compound, space group, case, theory, remark, lowest zone-center optical phonon frequency (negative if imaginary) [1/cm]
Sr2PtH4, I4/mmm, (001) in-plane biaxial strain of -2%, SevenNet-l3i5 (machine-learned potential), -, 72.50
ε-InSe, P-6m2, +1.6% uniaxial strain along [0001], rVV10, "doubtful: differences from other cells or methods may come from unequal k-meshes, smearings or other settings", 16.59
MgCd7SSe7, P3m1, (0001) in-plane biaxial strain of -1%, PET-OMAD-S+D3(BJ) (machine-learned potential), -, 14.26
Ir3Ga2Al, P4/mmm, (001) in-plane biaxial strain of +1.5%, PBEsol, -, 67.64